[SevenNet-l3i5 (machine-learned potential)] ordered Hg0.5Mg0.5S [P3m1], -1% uniaxial strain along [0001]: energy relative to the unstrained cell = 0.466 meV/atom, uniaxial stress, positive in tension = -0.590 GPa
[r2SCAN] ordered In0.75Ga0.25N [Pm], +1.2% shear strain between [010] and [100]: energy relative to the unstrained cell = 0.376 meV/atom, shear stress = 0.685 GPa
[PBEsol] tetragonal tungsten(VI) oxide [P4/ncc], -1.5% uniaxial strain along [110]: energy relative to the unstrained cell = 2.435 meV/atom, uniaxial stress, positive in tension = -3.458 GPa
[r2SCAN] ordered Hf0.25Zr0.75O2 [Pmm2], +2.4% biaxial strain in the (100) plane, other dimensions held: energy relative to the unstrained cell = 14.14 meV/atom, mean in-plane stress, positive in tension = 8.280 GPa
[PBE] CrWGe2Si2 [Amm2], +1% biaxial strain in the (100) plane: energy relative to the unstrained cell = 3.555 meV/atom, mean in-plane stress, positive in tension = 4.141 GPa
[PBEsol] HfSiC2 [P63mc], -2.25% biaxial strain in the (0001) plane: energy relative to the unstrained cell = 12.20 meV/atom, mean in-plane stress, positive in tension = -6.843 GPa
[PBE] Sc4AlN5 [R-3m], +1% biaxial strain in the (0001) plane: energy relative to the unstrained cell = 3.092 meV/atom, mean in-plane stress, positive in tension = 4.715 GPa
[rev-vdW-DF2] cadmium(II) chloride [R-3m], +0.75% biaxial strain in the (0001) plane: energy relative to the unstrained cell = 0.303 meV/atom, mean in-plane stress, positive in tension = 0.478 GPa
[r2SCAN] PbTiBa2O6 [Amm2], -1.5% biaxial strain in the (001) plane: energy relative to the unstrained cell = 5.651 meV/atom, mean in-plane stress, positive in tension = -4.238 GPa
[r2SCAN] Zr2PbBaO6 [Pmm2], +1% biaxial strain in the (001) plane: energy relative to the unstrained cell = 2.348 meV/atom, mean in-plane stress, positive in tension = 2.797 GPa
[SevenNet-0 (machine-learned potential)] SbNbC2, sheet, +1.2% uniaxial strain in its plane, at right angles to a shortest lattice vector: energy relative to the unstrained cell = 0.768 meV/atom, uniaxial stress, positive in tension = 0.780 N/m
[r2SCAN] HfZrTi2O8 [P-4m2], -2.4% biaxial strain in the (110) plane: energy relative to the unstrained cell = 10.22 meV/atom, mean in-plane stress, positive in tension = -5.136 GPa
[PET-OMAD-S (machine-learned potential)] ordered Cd0.5Zn0.5Te [P3m1], +1.5% biaxial strain in the (0001) plane: energy relative to the unstrained cell = 3.242 meV/atom, mean in-plane stress, positive in tension = 1.112 GPa
[r2SCAN+D3(BJ)-ATM] rutile SnO2 [P42/mnm], +2.25% shear strain between [100] and [001]: energy relative to the unstrained cell = 1.909 meV/atom, shear stress = 2.256 GPa
[MACE-MPA-0 (machine-learned potential)] TiHfN [Pmn21], +3.6% uniaxial strain along [010], other dimensions held: energy relative to the unstrained cell = 17.03 meV/atom, uniaxial stress, positive in tension = 10.46 GPa
[Stillinger-Weber (force field)] Cd5S3Se2 [R3m], -1.5% biaxial strain in the (11-20) plane, other dimensions held: energy relative to the unstrained cell = 5.276 meV/atom, mean in-plane stress, positive in tension = -2.229 GPa